Calculated properties

Within DD-PBE0 on HSE06 geometries, zirconium-site technetium in m-ZrO2 (charge -1, spin 1, about C1 symmetry) is found to have a sum of O atomic spin populations of 0.28 electrons, a sum of Tc atomic spin populations of 1.69 electrons and a sum of Zr atomic spin populations of 0.03 electrons.